Ga3FeSc8 (P63mc) was studied in r²SCAN, where its average Bader charge of Sc equals 1.29 e, its average Bader charge of Fe equals -3.09 e and its average Bader charge of Ga equals -2.40 e.
Within r²SCAN, Co5MoTi4 (P4/mmm) is found to have a first-neighbor distance r(Ti–Co) of 2.58 Å and a first-neighbor distance r(Mo–Co) of 2.60 Å.
Y2GeSi2 (Immm) was studied in r²SCAN, where its compression modulus equals 83 GPa.
Within r2SCAN+rVV10, C6H24N4O8 (P-1) is found to have a first-neighbor distance r(H–O) of 0.98 Å, a first-neighbor distance r(H–N) of 1.02 Å, a first-neighbor distance r(C–H) of 1.09 Å and a first-neighbor distance r(C–N) of 1.47 Å.
Al7Zn2Sr3 (R-3m) was studied in r²SCAN, where its first-neighbor distance r(Zn–Al) equals 2.66 Å, its nearest-neighbour spacing d(Al–Al) equals 2.84 Å, its first-neighbor distance r(Sr–Zn) equals 3.34 Å and its first-neighbor distance r(Sr–Al) equals 3.35 Å.
Within HSE, Mn2BaAsN2 (P-1) is found to have a calculated E_gap of 0.62 eV.
Pt3IrRh4 (C2/m) was studied in r²SCAN (remark: metallic, and in good metals electrons carry most of the heat), where its Pugh ratio (K/G) equals 2.08, its longitudinal sound velocity equals 5.27 km s⁻¹, its transverse sound velocity equals 2.85 km s⁻¹, its average elastic wave velocity vm equals 3.18 km s⁻¹, its TD equals 390 K and its minimum lattice contribution to the thermal conductivity equals 1.0 W m⁻¹ K⁻¹.
KCo2ScF8 (C2/m) was studied in r2SCAN+U, where its effective mass of holes in the b direction equals 14 m₀.
Within r²SCAN, SnAlPd5 (P4/mmm) is found to have a mean atomic volume of 16.5 Å³ per atom.
DyKSiS4 (P21) was studied in r²SCAN, where its mean atomic volume equals 24.8 Å³ per atom.
Zn2Zr6Mg (C2/m) was studied in r²SCAN, where its size of the Zn NMR quadrupolar coupling CQ equals 9.02 MHz and its highest Zn NQR frequency equals 2.39 MHz.
InAuSm (P-62m) was studied in r²SCAN, where its maximum ρλ over the transport axes equals 51.9 ×10⁻¹⁶ Ω m².
Within r²SCAN, Zn5Au3Ca2 (P-4m2) is found to have a calculated E_gap of 0.00 eV.
Sn2RhNi (P-3m1) was studied in r²SCAN, where its ħω_p (intraband, unscreened) equals 6.78 eV, its minimum Drude plasma frequency over polarization directions equals 4.80 eV, its ħω of the lowest plasmon equals 15.13 eV, its Q_LSP (−ε′/ε″) at 633 nm equals 0.69, its percentage of solar radiation absorbed by an opaque slab equals 36 % and its T_vis of a 10 nm film equals 39 %.
Within r2SCAN+U, SrCr3P4O14 (P21/c) is found to have a Bader volume averaged over Sr sites of 18.5 Å3, a Bader volume averaged over Cr sites of 10.6 Å3, a Bader volume averaged over P sites of 2.8 Å3 and a Bader volume averaged over O sites of 15.1 Å3.
Within r2SCAN+U, NpBi2O6 (Pnnm) is found to have a Bi-site Vzz of 27.8 ×10²¹ V/m², an asymmetry parameter η of the Bi EFG tensor of 0.49, a size of the Bi NMR quadrupolar coupling CQ of 284 MHz and a highest Bi NQR frequency of 46.4 MHz.